Computed values

[DFT-PBEsol] Ge2 Ni1 Pd1 (space group P2₁/m), at 6 GPa: mean atomic volume = 14 Å^3/atom
[MVS] C10H6Br2AgI4N2 (space group P-1), at 1 GPa (remark: doubtful: the average over energy may be far from the value at the Fermi level itself, and can even change the other way): DOS within ~0.4 eV of E_F = 0.114 states/eV per atom
[rSCAN] Br1 Cl2 Rb1 (space group R3̄m), +2% biaxial strain in the (0001) plane (remark: doubtful): reciprocal of the direction-averaged inverse hole effective mass = 2.410 mₑ
[DFT-HSE06] Ag4In4Se5S3 (space group P1): lattice parameter along the a axis = 6.929 Å, cell parameter along the b axis = 7.280 Å, lattice parameter c = 8.541 Å, calculated density = 5.326 g cm⁻³, nearest-neighbor distance averaged over all atoms = 2.537 Å, shortest bond length from S to its first coordination sphere = 2.475 Å